Simulation summary

With r²SCAN, we obtain for an O atom (neighbours Zn at 1.97 Å (which has 2 O), Zn at 2.01 Å (4 O), In at 2.20 Å (6 O), In at 2.23 Å (6 O); 2.42 Å from the defect) at an O vacancy holding one H (charge -1; as H on metal; the missing O was bonded to 1 Ga and 2 Zn; nearest metals Ga at 1.7 Å, Zn at 1.9 Å, Zn at 2.1 Å, Ga at 3.2 Å and Ga at 3.6 Å) in amorphous form of InGaZnO₄ (remark: not checked against measurements; a learned potential made the glass; it may ionize in a larger cell; metals trap two of the electrons, and in HSE06 such forms are almost never as stable as charge +1; without the cell's charged background, about 0.2 eV higher per unit of positive charge; with the core hole its sign may differ) an initial-state O 1s binding-energy shift (relative to its element's mean in the defect-free film) of 0.05 eV and an initial-state O 1s binding-energy shift (relative to the same atom without the defect) of 0.57 eV.